Crystal & Case & Theory & Stockholder (Hirshfeld) charge on Ru [e] & Hirshfeld atomic spin population of ruthenium \\
\hline
gaseous Ru(CO)(tBu-dad)⁺ & doublet, rearranged, cation of: carbonyl(1,4-di-tert-butyl-1,4-diazabutadiene)ruthenium & ωB97X-D3(BJ) & 0.34 & 0.99 \\